Simulation summary

Task: estimate the DD-PBE0 on HSE06 geometries result for Cr on Hf's site in monoclinic HfO2 (P21/c) (charge +1, spin 1/2, about C1 symmetry, nucleus: Hf with 7 O at 2.02 to 2.25 Å, 3.1 Å from the atom with the most spin) (remark: hardly checked against measurements for such a metal; the isotropic part lacks core polarization).
Answer: isotropic ¹⁷⁷Hf hyperfine coupling a 32.3 MHz and axial ¹⁷⁷Hf hyperfine coupling b (A∥ = a + 2b) 1.88 MHz